Simulation summary

Mn-Ir-Cu-Ga compound MnIrCuGa (F4̄3m)
functional: DFT-r2SCAN
plasma frequency: 4.47 eV
rms Fermi velocity: 5.86 ×10⁵ m/s
resistivity times mean free path: 14.8 ×10⁻¹⁶ Ω m²

yttrium cobalt oxide (Y₂CoO₅) (Pnma)
functional: r2SCAN+U
plasma frequency: 0.94 eV
rms Fermi velocity: 1.92 ×10⁵ m/s
resistivity times mean free path: 118 ×10⁻¹⁶ Ω m²
lowest plasma frequency: 0.40 eV
highest plasma frequency: 1.33 eV
resistivity times mean free path along best axis: 65.0 ×10⁻¹⁶ Ω m²

Hf2WIn (P4/mmm)
functional: DFT-r2SCAN
plasma frequency: 4.07 eV
rms Fermi velocity: 5.19 ×10⁵ m/s
resistivity times mean free path: 16.3 ×10⁻¹⁶ Ω m²
lowest plasma frequency: 3.67 eV
highest plasma frequency: 4.25 eV
resistivity times mean free path along best axis: 15.3 ×10⁻¹⁶ Ω m²

Ti-Ta-Nb compound TiTa₂Nb (Fm3̄m)
functional: DFT-r2SCAN
plasma frequency: 7.02 eV
rms Fermi velocity: 4.90 ×10⁵ m/s
resistivity times mean free path: 5.22 ×10⁻¹⁶ Ω m²
spin polarisation of current: 15 %